Simulation summary

Q: What does DFT-HSE06 give for Ba2ZnBi2 in Ibam (+1.2% uniaxial strain along [010])?
A: The calculated minimum direct band gap is 0.848 eV, the strain energy is 0.837 meV atom⁻¹ and the uniaxial stress σ (positive in tension) is 0.645 GPa.

Q: What does PET-OMat-S (machine-learned potential) give for Ta3Co5 in Cmmm?
A: The cell volume per atom is 13 Å³ per atom.

Q: What does WC give for BaMoPO6 in #149?
A: The calculated E_g is 0.1 eV.

Q: What does DFT-PBEsol give for HfZrGe2O8 in #6?
A: The electron effective mass is 0.74 m0.

Task: estimate the DFT-PBEsol result for dimanganese phosphide (Mn2P) in #194 (remark: doubtful: it relaxed to a cell whose proportions differ from the given one's by over 8%).
Answer: softest optical mode frequency at q = 0 (negative if unstable) 119.7 cm^-1

Task: estimate the DFT-r2SCAN result for LaNiAl in P-62m (+2.4% biaxial strain in the (0001) plane).
Answer: lattice constant a 7.288 Å, lattice parameter c 3.988 Å, mass density 6.097 g/cm^3, mean NN distance 2.772 Å, shortest La nearest-neighbour distance 2.950 Å and first-shell La bond distance (max.) 3.766 Å

Task: estimate the DFT-PBEsol result for KLiCdO2 in C2/m.
Answer: calculated E_g 1.3 eV

Task: estimate the DFT-r2SCAN result for Co3Si in Pm-3m (spins ferromagnetic) (remark: doubtful).
Answer: cell volume per atom 11 Å³ per atom

Q: What does DFT-HSE06 give for MnAl2B2 in P4/mbm?
A: The density of states within about 0.2 eV of the Fermi energy is 0.229 states/eV per atom, the spin polarisation near the Fermi level is -32.90 % and the largest local spin magnetic moment μ_spin is 3.008 Bohr magnetons.

Q: What does r2SCAN+rVV10 give for Pb3P2O8 in #12?
A: The lattice constant a is 9.454 Å, the unit-cell edge length b is 5.453 Å, the lattice parameter c is 7.413 Å, the mass density is 7.792 g/cm^3, the mean NN distance is 1.749 Å and the conventional-cell β is 115.2 degrees.
In experiments on Pb3P2O8 (low-temperature monoclinic, C2/c), the density is 7.43 g/cm³ (single crystal, X-ray density).

Task: estimate the DFT-r2SCAN result for MgLa2SnO6 in #148.
Answer: cell volume per atom 13 Å³ per atom

Task: estimate the r2SCAN+rVV10 result for KAgMnCl6 in P312.
Answer: cell volume per atom 27 Å³ per atom

Q: What does SevenNet-0 (machine-learned potential) give for Cs3H2F in #65?
A: The shear modulus (VRH average) is 4.09 GPa, the VRH-averaged elastic modulus E is 10.34 GPa, the highest Γ-point phonon frequency of the simulation cell is 560.5 cm^-1, the ΔE vs. I4/mmm order is 9.132 meV atom⁻¹, the Poisson's ratio (Voigt–Reuss–Hill average) is 0.263 and the polycrystalline P-wave velocity is 1.873 km/s.

Q: What does optB86b-vdW+SOC give for V7Ru in I4/mmm?
A: The density of states within about 0.2 eV of the Fermi energy is 1.119 states/eV per atom.

Task: estimate the LAK result for bismuth tetroxide (BiO2) in #141.
Answer: density of states within about 0.2 eV of the Fermi energy 0.236 states/eV per atom

Q: What does r2SCAN+D3(BJ) give for Sb3Ga3N5As in P3m1?
A: The calculated E_g is 0.0 eV.

Q: What does PBEsol+SOC give for TaRhCoPt in #47 ([001] axis strained uniaxially by -1%)?
A: The density of states within about 0.2 eV of the Fermi energy is 0.539 states/eV per atom, the largest local spin magnetic moment μ_spin is 0.649 Bohr magnetons and the largest single-atom μ_orb (magnitude) is 0.018 Bohr magnetons.

Task: estimate the SevenNet-l3i5 (machine-learned potential) result for SrAl2As2 in #166.
Answer: cell volume per atom 25 Å³ per atom

Q: What does HSE03 give for Sc5Co4Sn in P4/mmm (remark: doubtful: it relaxed to a cell whose proportions differ from the given one's by over 8%)?
A: The density of states within about 0.2 eV of the Fermi energy is 0.309 states/eV per atom, the spin polarisation near the Fermi level is 4.75 % and the largest local spin magnetic moment μ_spin is 1.679 Bohr magnetons.

Task: estimate the rVV10 result for C2H2Cl4 in #14.
Answer: calculated minimum direct band gap 4.887 eV

Q: What does HSE06+D3 give for Sn2PtS3Se3 in #156 (at a pressure of 3 GPa)?
A: The dilatation ΔV/V is -8.865 %.

Q: What does sX-LDA give for Hf3ZrS5Te3 in #156 ((0001) plane strained biaxially by +2.4%, remaining dimensions unchanged) (remark: doubtful: the gap is so narrow that the bands may be crossed or inverted)?
A: The calculated minimum direct band gap is 0.470 eV.

Task: estimate the DFT-r2SCAN result for Zn2In2GaGe in #1 ((001) plane strained biaxially by +1.6%, remaining dimensions unchanged).
Answer: density of states within about 0.2 eV of the Fermi energy 0.322 states/eV per atom, strain energy 4.135 meV atom⁻¹ and direction-averaged in-plane stress σ_ip (positive for tension) 2.007 GPa

Task: estimate the r2SCAN+D3(BJ) result for NbMo2S3Se3 in #8.
Answer: cell volume per atom 20 Å³ per atom

Q: What does DFT-PBEsol give for anti-CdCl2-type cesium monoxide (biaxial ε_∥ = -1.5%, (0001) plane)?
A: The lattice constant a is 4.063 Å, the mass density is 4.675 g/cm^3, the mean NN distance is 2.804 Å, the shortest O nearest-neighbour distance is 2.804 Å and the first-shell O bond distance (max.) is 2.804 Å.
Experiment gives unstrained Cs2O (R-3m) a density of 4.65 g/cm³. Experiment gives unstrained Cs2O (anti-CdCl2 type, R-3m) a = 4.256, c = 18.99 Å (single crystal, single-crystal X-ray diffraction).

Q: What does DFT-PBEsol give for HfPd7 in #225?
A: The calculated E_g is 0.0 eV.

Task: estimate the DFT-r2SCAN result for WTeO6 in #65 (biaxial ε_∥ = -1.6%, (100) plane).
Answer: lattice constant a 7.353 Å, unit-cell edge length b 12.47 Å, lattice parameter c 7.447 Å, mass density 5.944 g/cm^3, mean NN distance 1.874 Å and shortest O nearest-neighbour distance 1.857 Å

Task: estimate the DFT-r2SCAN result for LaRhP in #194.
Answer: calculated E_g 0.0 eV
Measurements on LaRhP (phase not stated) find a band gap of 0 eV (a metal, no gap).

Task: estimate the rev-vdW-DF2 result for CaB2F8 in #164 (biaxial ε_∥ = +1.6%, (0001) plane).
Answer: calculated E_g 7.6 eV

Q: What does DFT-r2SCAN give for Hf2CoCu3Al2 in #156 ([11-20] axis strained uniaxially by -1.6%)?
A: The cell volume per atom is 15 Å³ per atom.

Task: estimate the r2SCAN+D3(BJ) result for neon (Ne) in #194 (at a pressure of 1.5 GPa).
Answer: elastic stiffness constant C33 24.89 GPa, elastic stiffness constant C44 4.93 GPa and Poisson's ratio (Voigt–Reuss–Hill average) 0.315

Task: estimate the DFT (LDA) result for Al5N3As2 in #8.
Answer: density of states within about 0.2 eV of the Fermi energy 0.068 states/eV per atom